Calculated properties

(110)-oriented tetragonal InAg₂Y₃ surface (P4/mmm), film thickness 7.6 Å by r²SCAN+SOC -> density of states within about 0.2 eV of the Fermi level 1.005 states/eV per atom
Ca2PtAu (P21/m) by r²SCAN+SOC -> density of states within about 0.2 eV of the Fermi level 0.348 states/eV per atom
hexagonal Ni₂PTe₂ (P6₃/mmc) by DFT-LDA -> density of states within about 0.2 eV of the Fermi level 0.563 states/eV per atom
LaYCu2 (Fm-3m), (110) surface, 12.4 Å film by HSE06 hybrid DFT -> density of states within about 0.2 eV of the Fermi level 0.708 states/eV per atom
(010)-oriented orthorhombic CaBa₅ surface (Amm2), film thickness 6.4 Å by HSE06 hybrid DFT (remark: doubtful: the cells may differ in a second way, such as a distortion that only some of them made, so their differences needn't come from the stated change) -> density of states within about 0.2 eV of the Fermi level 1.339 states/eV per atom
tetragonal La₄Ca₃ (I4/mmm) by HSE06 hybrid DFT -> density of states within about 0.2 eV of the Fermi level 1.064 states/eV per atom
hexagonal PtLa₂Se (P6₃/mmc) by r2SCAN meta-GGA -> density of states within about 0.2 eV of the Fermi level 0.473 states/eV per atom
ScPd2Ga (P63/mmc) by r2SCAN meta-GGA -> density of states within about 0.2 eV of the Fermi level 0.605 states/eV per atom
NbNiSi (Pnma), (001) surface, 10.5 Å film by vdW-DF-cx -> density of states within about 0.2 eV of the Fermi level 0.798 states/eV per atom
SnAuBa, slab cut parallel to the (11-20) plane, ca. 12 Å thick by HSE06 hybrid DFT -> density of states within about 0.2 eV of the Fermi level 0.419 states/eV per atom
LaGaAl3 (I4mm), (100) surface, 10.6 Å film by DFT (PBEsol) (remark: doubtful) -> density of states within about 0.2 eV of the Fermi level 0.555 states/eV per atom
(100)-oriented monoclinic InAg₂Sr₂ surface (C2/c), film thickness 10.3 Å by r²SCAN+rVV10 -> density of states within about 0.2 eV of the Fermi level 0.575 states/eV per atom
(11-20)-oriented trigonal NiPt₂Ru₃ surface (P3m1), film thickness 5.4 Å by DFT (PBEsol) -> density of states within about 0.2 eV of the Fermi level 1.668 states/eV per atom
Zr2TiZn3, (101) film, about 12 Å thick ({310} on the underlying cubic axes) by HSE06 hybrid DFT -> density of states within about 0.2 eV of the Fermi level 0.661 states/eV per atom
rock-salt InAs (Fm-3m), (001) surface, 11.3 Å film by r2SCAN meta-GGA (remark: doubtful) -> density of states within about 0.2 eV of the Fermi level 0.495 states/eV per atom
(110)-oriented tetragonal Ti₅CN₄ surface (I4/mmm), film thickness 6.3 Å by r²SCAN+rVV10 -> density of states within about 0.2 eV of the Fermi level 0.343 states/eV per atom
Hf4GaAsN2 (P-6m2), (11-20) surface, 6.6 Å film by r²SCAN+SOC -> density of states within about 0.2 eV of the Fermi level 0.509 states/eV per atom
Co2Hf3Ge4 (C2/m), (010) surface, 6.0 Å film by DFT-LDA -> density of states within about 0.2 eV of the Fermi level 0.887 states/eV per atom, spin polarisation near the Fermi level -11.93 %, largest spin moment on one atom 0.504 μB
tetragonal Al₃Zr₂ (P4/m) by HSE12s -> density of states within about 0.2 eV of the Fermi level 0.439 states/eV per atom
Y5PtZn4 (P4/mmm) by HSE06 hybrid DFT -> density of states within about 0.2 eV of the Fermi level 0.640 states/eV per atom
(001)-oriented monoclinic SbP₅ surface (P2₁/m), film thickness 16.3 Å by r²SCAN+SOC -> density of states within about 0.2 eV of the Fermi level 0.055 states/eV per atom
(10-11)-oriented rhombohedral Ni₂Co₂Ru₃ surface (R-3m), film thickness 8.9 Å by DFT (PBEsol) -> density of states within about 0.2 eV of the Fermi level 1.647 states/eV per atom, spin polarisation near the Fermi level -15.10 %, largest spin moment on one atom 1.529 μB
RuRh2Pt6 (C2/m), (010) surface, 7.7 Å film by r²SCAN+SOC -> density of states within about 0.2 eV of the Fermi level 1.452 states/eV per atom
trigonal VHf₂C₃ (P-3m1) by DFT (PBEsol) -> density of states within about 0.2 eV of the Fermi level 0.389 states/eV per atom, shear modulus (Hill average) 194.7 GPa, Young's modulus (Hill average) 471.1 GPa, elastic constant C11 518.6 GPa, elastic constant C12 137.6 GPa, elastic constant C13 153.9 GPa
(100)-oriented monoclinic Ag₂Au₈Sc surface (C2/m), film thickness 7.1 Å by r2SCAN meta-GGA (remark: doubtful) -> density of states within about 0.2 eV of the Fermi level 0.332 states/eV per atom
(001)-oriented orthorhombic MoMg₃N₃ surface (Cmcm), film thickness 8.9 Å by DFT (PBEsol) -> density of states within about 0.2 eV of the Fermi level 0.265 states/eV per atom
hexagonal ZnCo₃ (P-6m2) by DFT (PBEsol) -> density of states within about 0.2 eV of the Fermi level 0.970 states/eV per atom, mean Fermi velocity 2.589 10⁵ m/s, spin polarisation near the Fermi level -49.91 %, largest spin moment on one atom 1.571 μB
RhCu5 (P4/mmm) by r2SCAN meta-GGA -> density of states within about 0.2 eV of the Fermi level 0.637 states/eV per atom
(100)-oriented tetragonal InPt₈ surface (I4/mmm), film thickness 4.2 Å by r²SCAN+SOC -> density of states within about 0.2 eV of the Fermi level 1.558 states/eV per atom
Rh₄Cr, slab cut parallel to the (110) plane, ≈13-Å-thick layer, film plane {210} in the underlying cubic frame by DFT-LDA -> density of states within about 0.2 eV of the Fermi level 1.450 states/eV per atom, spin polarisation near the Fermi level 5.38 %, largest spin moment on one atom 1.011 μB
La2Sc3 (R-3m) by r2SCAN meta-GGA -> density of states within about 0.2 eV of the Fermi level 1.139 states/eV per atom
(100)-oriented tetragonal Ni₃Ta₂ surface (P4/nmm), film thickness 9.4 Å by DFT-LDA -> density of states within about 0.2 eV of the Fermi level 0.898 states/eV per atom